Compound & Space group & Method & CBM effective mass [m_e] \\
\hline
BaSrCaMgSn$_{2}$O$_{8}$ & No. 156 & r2SCAN & 0.39 \\